Calculations on an O atom (bonded to 2 Ga and 1 Zn; 3.06 Å from the defect) at interstitial H (charge -1; as H on metal; nearest metals Zn at 1.7 Å, Zn at 1.7 Å, In at 2.6 Å, Ga at 3.3 Å and Zn at 3.3 Å) in amorphous InGaZnO4 with HSE06 on r²SCAN geometries (remark: such values missed their lab check; a learned potential made the glass; usually not the lowest form at this charge) yield a ¹⁷O quadrupolar coupling constant C_Q of 5.26 MHz.